r2SCAN+rVV10 gives Hg2ZnS3 (space group P1) a formation enthalpy of -0.5 eV/atom.
DFT-r2SCAN gives Y3Fe2Si4 (space group No. 38) a formation enthalpy of -0.6 eV/atom.
HSEsol gives Cs3Ag2AuBi2 (space group No. 12) a formation enthalpy of -0.4 eV/atom.
r2SCAN+rVV10 predicts that NiZnAsBr (space group No. 156) has a formation enthalpy of -0.5 eV/atom.
r2SCAN+rVV10 gives Ag5SbPON (space group No. 1) a formation enthalpy of -0.4 eV/atom.
DFT-r2SCAN predicts that KSrSb (space group No. 216) has a formation enthalpy of -0.9 eV/atom.
DFT-r2SCAN predicts that Sc4N (space group P4/mmm) has a formation enthalpy of -0.7 eV/atom.
DFT-r2SCAN predicts that Na3FeN2 (space group No. 206) has a formation enthalpy of 0.0 eV/atom.